First-principles data

amorphous indium gallium zinc oxide with an atomic ratio of In:Ga:Zn = 3:1:1, O atom (bonded to 4 In at 2.15 to 2.27 Å), quenched sample no. 6, free of defects
functional: r2SCAN meta-GGA
remark: such values missed their lab check; a learned potential made the glass
¹⁷O quadrupolar coupling constant C_Q: -1.25 MHz
electric field gradient asymmetry parameter: 0.32

amorphous ternary oxide containing indium and gallium in a mole ratio of 1 to 5, O atom (bonded to 1 In and 2 Ga at 1.83 to 2.15 Å), quenched sample no. 6, free of defects
functional: r2SCAN meta-GGA
remark: such values missed their lab check; a learned potential made the glass
¹⁷O quadrupolar coupling constant C_Q: 5.25 MHz
electric field gradient asymmetry parameter: 0.50

amorphous ternary oxide containing indium and gallium in a mole ratio of 2 to 1, O atom (bonded to 2 In and 1 Ga; 3.29 Å from the defect) at an O vacancy holding two H (charge +2; as one H on metal and a hydroxyl; the missing O was bonded to 2 In and 1 Ga; nearest metals Ga at 1.9 Å, In at 2.2 Å, In at 2.2 Å, In at 3.4 Å and In at 3.7 Å)
functional: HSE06 on r2SCAN geometries
remark: such values missed their lab check; a learned potential made the glass
¹⁷O quadrupolar coupling constant C_Q: -4.95 MHz

amorphous indium gallium zinc oxide with an atomic ratio of In:Ga:Zn = 1:4:1, O atom (bonded to 3 Ga; to 4 Ga without the defect; 3.81 Å from the defect) at an O vacancy holding two H (charge 0; as two H on metals; the missing O was bonded to 2 Ga and 1 Zn; nearest metals Ga at 1.8 Å, Ga at 2.4 Å, Zn at 2.6 Å, Ga at 3.0 Å and Ga at 3.6 Å)
functional: HSE06 on r2SCAN geometries
remark: such values missed their lab check; a learned potential made the glass; includes a lasting rearrangement of the glass
¹⁷O quadrupolar coupling constant C_Q: 5.53 MHz

amorphous In-Ga-Zn oxide (In:Ga:Zn = 2:3:1), O atom (bonded to 2 In, 1 Ga and 1 Zn; 3.59 Å from the defect) (the higher in coupling of 2 such) at an O vacancy holding two H (charge +2; as one H on metal and a hydroxyl; the missing O was bonded to 1 In and 2 Ga; nearest metals Ga at 1.9 Å, In at 2.1 Å, Ga at 2.5 Å, In at 3.1 Å and Ga at 3.5 Å)
functional: HSE06 on r2SCAN geometries
remark: such values missed their lab check; a learned potential made the glass; the sign means little, as η is near 1
¹⁷O quadrupolar coupling constant C_Q: -2.81 MHz

amorphous ternary oxide containing gallium and zinc in a mole ratio of 2 to 1, O atom (bonded to 1 Ga and 3 Zn; 3.75 Å from the defect) at an O vacancy (charge +2; the missing O was bonded to 2 Ga and 1 Zn; nearest metals Ga at 2.0 Å, Ga at 2.4 Å, Zn at 2.9 Å, Ga at 3.0 Å and Zn at 3.7 Å)
functional: HSE06 on r2SCAN geometries
remark: such values missed their lab check; a learned potential made the glass; includes a lasting rearrangement of the glass
¹⁷O quadrupolar coupling constant C_Q: 2.86 MHz

amorphous ternary oxide containing gallium and zinc in a mole ratio of 1 to 2, O atom (bonded to 4 Zn; 2.88 Å from the defect) at an O vacancy (charge 0; the missing O was bonded to 1 Ga and 3 Zn; nearest metals Zn at 1.4 Å, Zn at 1.8 Å, Zn at 1.8 Å, Ga at 3.2 Å and Zn at 3.2 Å)
functional: r2SCAN meta-GGA
remark: such values missed their lab check; a learned potential made the glass; includes a lasting rearrangement of the glass
¹⁷O quadrupolar coupling constant C_Q: -2.79 MHz
electric field gradient asymmetry parameter: 0.41

amorphous ternary oxide containing indium and gallium in a mole ratio of 3 to 1, O atom (bonded to 3 In and 1 Ga; 1.95 Å from the defect) at an O vacancy (charge +2; the missing O was bonded to 3 In and 1 Ga; nearest metals In at 1.9 Å, In at 2.2 Å, Ga at 2.4 Å, In at 2.6 Å and In at 3.3 Å)
functional: r2SCAN meta-GGA
remark: such values missed their lab check; a learned potential made the glass
¹⁷O quadrupolar coupling constant C_Q: 2.88 MHz
electric field gradient asymmetry parameter: 0.85

In2O3 in the amorphous state, O atom (bonded to 4 In; 3.07 Å from the defect) at interstitial H (charge -1; as a hydroxyl; nearest metals In at 2.5 Å, In at 2.7 Å, In at 2.8 Å, In at 2.9 Å and In at 2.9 Å)
functional: r2SCAN meta-GGA
remark: such values missed their lab check; a learned potential made the glass; it may ionize in a larger cell; metals trap two of the electrons, and in HSE06 such forms are almost never as stable as charge +1; includes a lasting rearrangement of the glass
¹⁷O quadrupolar coupling constant C_Q: 4.60 MHz
electric field gradient asymmetry parameter: 0.67

amorphous ternary oxide containing indium and zinc in a mole ratio of 2 to 1, O atom (bonded to 2 In and 2 Zn at 1.94 to 2.19 Å), quenched sample no. 3, free of defects
functional: HSE06 on r2SCAN geometries
remark: such values missed their lab check; a learned potential made the glass
¹⁷O quadrupolar coupling constant C_Q: 1.50 MHz

amorphous ternary oxide containing gallium and zinc in a mole ratio of 1 to 1, O atom (of a hydroxyl; neighbours Ga at 1.83 Å (which has 4 O), Ga at 2.04 Å (5 O); H at 0.968 Å; 0.97 Å from the defect) at an O vacancy holding two H (charge +2; as one H on metal and a hydroxyl; the missing O was bonded to 2 Ga and 1 Zn; nearest metals Ga at 1.7 Å, Ga at 1.9 Å, Zn at 2.3 Å, Zn at 2.7 Å and Ga at 3.4 Å)
functional: LAK on r2SCAN geometries
remark: such values missed their lab check; a learned potential made the glass
¹⁷O quadrupolar coupling constant C_Q: 7.26 MHz
electric field gradient asymmetry parameter: 0.89

amorphous indium gallium zinc oxide with an atomic ratio of In:Ga:Zn = 1:3:6, O atom (bonded to 1 In, 1 Ga and 2 Zn; 3.94 Å from the defect) at interstitial H (charge -1; as H on metal; nearest metals Zn at 1.7 Å, Zn at 1.7 Å, Zn at 3.1 Å, Zn at 3.1 Å and Zn at 3.3 Å)
functional: r2SCAN meta-GGA
remark: such values missed their lab check; a learned potential made the glass; usually not the lowest form at this charge
¹⁷O quadrupolar coupling constant C_Q: 2.29 MHz
electric field gradient asymmetry parameter: 0.87

amorphous Ga-Zn oxide (Ga:Zn = 1:5), O atom (bonded to 1 Ga and 2 Zn; 1.61 Å from the defect) at interstitial H (charge +1; as a hydroxyl; nearest metals Ga at 2.4 Å, Zn at 2.4 Å, Zn at 2.5 Å, Ga at 2.6 Å and Zn at 2.7 Å)
functional: HSE06 on r2SCAN geometries
remark: such values missed their lab check; a learned potential made the glass
¹⁷O quadrupolar coupling constant C_Q: 3.62 MHz

amorphous In-Ga-Zn oxide (In:Ga:Zn = 10:1:1), O atom (bonded to 2 In, 1 Ga and 1 Zn; 3.33 Å from the defect) at an O vacancy (charge 0; the missing O was bonded to 2 Ga and 1 Zn; nearest metals Ga at 1.5 Å, Ga at 1.7 Å, Zn at 2.1 Å, Ga at 3.2 Å and In at 3.5 Å)
functional: LAK on r2SCAN geometries
remark: such values missed their lab check; a learned potential made the glass; it may ionize in a larger cell
¹⁷O quadrupolar coupling constant C_Q: 3.78 MHz

amorphous In-Zn oxide (In:Zn = 5:1), O atom (bonded to 3 In; 2.67 Å from the defect) at interstitial H (charge -1; as H on metal; nearest metals In at 1.7 Å, In at 1.8 Å, In at 2.7 Å, Zn at 3.4 Å and Zn at 3.6 Å)
functional: r2SCAN meta-GGA
remark: such values missed their lab check; a learned potential made the glass; usually not the lowest form at this charge
¹⁷O quadrupolar coupling constant C_Q: 5.50 MHz
electric field gradient asymmetry parameter: 0.49

amorphous ternary oxide containing indium and gallium in a mole ratio of 1 to 2, O atom (bonded to 1 In and 2 Ga; 2.48 Å from the defect) at an O vacancy holding one H (charge +1; as H on metal; the missing O was bonded to 1 In and 3 Ga; nearest metals Ga at 1.9 Å, Ga at 1.9 Å, Ga at 2.2 Å, In at 2.3 Å and Ga at 3.4 Å)
functional: HSE06 on r2SCAN geometries
remark: such values missed their lab check; a learned potential made the glass
¹⁷O quadrupolar coupling constant C_Q: 5.62 MHz

amorphous indium gallium zinc oxide with an atomic ratio of In:Ga:Zn = 3:1:2, O atom (bonded to 3 In; to 3 In and 1 Zn without the defect; 2.70 Å from the defect) at an O vacancy holding two H (charge +2; as one H on metal and a hydroxyl; the missing O was bonded to 4 In; nearest metals In at 2.1 Å, In at 2.3 Å, In at 2.3 Å, In at 2.6 Å and Ga at 3.5 Å)
functional: r2SCAN meta-GGA
remark: such values missed their lab check; a learned potential made the glass
¹⁷O quadrupolar coupling constant C_Q: 3.88 MHz
electric field gradient asymmetry parameter: 0.80

amorphous indium gallium zinc oxide with an atomic ratio of In:Ga:Zn = 1:2:1, O atom (bonded to 2 In and 2 Zn at 2.00 to 2.26 Å), quenched sample no. 7, free of defects
functional: HSE06 on r2SCAN geometries
remark: such values missed their lab check; a learned potential made the glass
¹⁷O quadrupolar coupling constant C_Q: -2.56 MHz

amorphous indium gallium zinc oxide with an atomic ratio of In:Ga:Zn = 3:2:1, O atom (bonded to 2 Ga and 1 Zn; 3.09 Å from the defect) at an O vacancy (charge +2; the missing O was bonded to 1 In and 2 Ga; nearest metals In at 1.9 Å, Ga at 2.2 Å, Ga at 2.7 Å, Ga at 3.4 Å and Ga at 3.5 Å)
functional: HSE06 on r2SCAN geometries
remark: such values missed their lab check; a learned potential made the glass; includes a lasting rearrangement of the glass
¹⁷O quadrupolar coupling constant C_Q: 5.30 MHz

amorphous ternary oxide containing indium and zinc in a mole ratio of 1 to 3, O atom (bonded to 2 In and 2 Zn; 3.85 Å from the defect) at an O vacancy (charge +2; the missing O was bonded to 3 In and 1 Zn; nearest metals In at 2.0 Å, Zn at 2.3 Å, In at 2.4 Å, In at 2.7 Å and In at 3.5 Å)
functional: HSE06 on r2SCAN geometries
remark: such values missed their lab check; a learned potential made the glass; includes a lasting rearrangement of the glass
¹⁷O quadrupolar coupling constant C_Q: 1.75 MHz

amorphous indium gallium zinc oxide with an atomic ratio of In:Ga:Zn = 2:1:3, O atom (bonded to 1 In and 3 Zn at 1.94 to 2.13 Å), quenched sample no. 6, free of defects
functional: HSE06 on r2SCAN geometries
remark: such values missed their lab check; a learned potential made the glass
¹⁷O quadrupolar coupling constant C_Q: 1.55 MHz

low-density amorphous structure of InGaZnO4 at 5.24 grams per cubic centimetre, O atom (bonded to 1 In, 1 Ga and 1 Zn; to 1 In, 1 Ga and 2 Zn without the defect; 2.75 Å from the defect) at an O vacancy with one H 3.1 Å away (charge -1; as H on metal; the missing O was bonded to 1 In, 2 Ga and 1 Zn; the metals nearest to the vacant site are Zn at 1.6 Å, In at 2.0 Å, Ga at 2.3 Å, In at 3.2 Å and Ga at 3.4 Å)
functional: r2SCAN meta-GGA
remark: such values missed their lab check; a learned potential made the glass; it may ionize in a larger cell; metals trap two of the electrons, and in HSE06 such forms are almost never as stable as charge +1
¹⁷O quadrupolar coupling constant C_Q: 5.22 MHz
electric field gradient asymmetry parameter: 0.18

amorphous ternary oxide containing gallium and zinc in a mole ratio of 5 to 1, O atom (bonded to 2 Ga and 1 Zn; 3.86 Å from the defect) at interstitial H (charge -1; as H on metal; nearest metals Zn at 1.6 Å, Ga at 1.7 Å, Ga at 3.0 Å, Ga at 3.1 Å and Ga at 3.6 Å)
functional: LAK on r2SCAN geometries
remark: such values missed their lab check; a learned potential made the glass; usually not the lowest form at this charge
¹⁷O quadrupolar coupling constant C_Q: 3.83 MHz

amorphous ternary oxide containing indium and zinc in a mole ratio of 1 to 1, O atom (bonded to 2 In and 1 Zn at 1.95 to 2.09 Å), quenched sample no. 7, free of defects
functional: HSE06 on r2SCAN geometries
remark: such values missed their lab check; a learned potential made the glass
¹⁷O quadrupolar coupling constant C_Q: 4.50 MHz

amorphous In-Ga-Zn oxide (In:Ga:Zn = 5:1:6), O atom (bonded to 3 In; 2.91 Å from the defect) at an O vacancy holding one H (charge -1; as H on metal; the missing O was bonded to 3 In and 1 Ga; nearest metals In at 2.2 Å, In at 2.6 Å, Ga at 2.7 Å, In at 2.8 Å and In at 3.3 Å)
functional: LAK on r2SCAN geometries
remark: such values missed their lab check; a learned potential made the glass; it may ionize in a larger cell; metals trap two of the electrons, and in HSE06 such forms are almost never as stable as charge +1
¹⁷O quadrupolar coupling constant C_Q: 5.04 MHz

amorphous In-Ga-Zn oxide (In:Ga:Zn = 2:1:2), O atom (bonded to 1 Ga and 2 Zn; to 1 In, 1 Ga and 2 Zn without the defect; 3.37 Å from the defect) at an O vacancy (charge 0; the missing O was bonded to 3 In and 1 Zn; nearest metals In at 1.7 Å, Zn at 1.8 Å, In at 2.1 Å, In at 2.6 Å and Zn at 3.5 Å)
functional: HSE06 on r2SCAN geometries
remark: such values missed their lab check; a learned potential made the glass
¹⁷O quadrupolar coupling constant C_Q: 2.73 MHz

amorphous ternary oxide containing indium and gallium in a mole ratio of 1 to 1, O atom (neighbours Ga at 1.84 Å (which has 4 O), In at 2.03 Å (6 O), In at 2.08 Å (5 O); 2.5 Å from the defect) at interstitial H (charge -1; as H on metal; nearest metals In at 1.8 Å, In at 2.2 Å, In at 2.5 Å, Ga at 3.0 Å and Ga at 3.2 Å)
functional: LAK on r2SCAN geometries
remark: such values missed their lab check; a learned potential made the glass; usually not the lowest form at this charge
¹⁷O quadrupolar coupling constant C_Q: 3.38 MHz
electric field gradient asymmetry parameter: 0.67

amorphous indium gallium zinc oxide with an atomic ratio of In:Ga:Zn = 1:1:2, O atom (bonded to 4 Zn; 3.08 Å from the defect) at interstitial H (charge +1; as a hydroxyl; nearest metals Zn at 2.4 Å, In at 2.6 Å, In at 2.7 Å, Zn at 2.9 Å and Zn at 3.0 Å)
functional: HSE06 on r2SCAN geometries
remark: such values missed their lab check; a learned potential made the glass
¹⁷O quadrupolar coupling constant C_Q: 2.52 MHz